We ran r2SCAN+rVV10 on Au on Ge's site in cristobalite-like GeSe2 [I-42d] and found that its distance from the Au atom to its nearest neighbour, Se (charge +2) is 2.47 Å, its displacement of the Au atom from the lattice site (charge +2) is 1.79 Å, its distance from the Au atom to its nearest neighbour, Se (charge +1) is 2.39 Å, its displacement of the Au atom from the lattice site (charge +1) is 0.45 Å, its distance from the Au atom to its nearest neighbour, Se (charge 0) is 2.48 Å and its displacement of the Au atom from the lattice site (charge 0) is 0.20 Å.